When Zr10Fe10Si10H9 (P-4, no. 81) is calculated with GGA-PBEsol, the volume is 11.8 Å³ per atom.